Simulation summary

* Zr$_3$Sr$_4$O$_{10}$ in I4/mmm: DFT-r2SCAN volume 14.8 Å³/atom